DFT-r2SCAN predicts that an extra F atom in amorphous Ti35Al15N50 (in one cell, at the most stable site, with nearby atoms Al 1.77, Ti 2.05, Al 2.61 Å away) (remark: a most stable site has a host atom moved to another place, and a lower one may have been missed; a learned potential made the glass) has a frequency of the lowest of three localized F vibrations with the host held fixed of 202 cm-1, a middle of the three F normal-mode frequencies in a rigid host of 286 cm-1 and a F vibrational frequency (frozen host, highest of three modes) of 500 cm-1.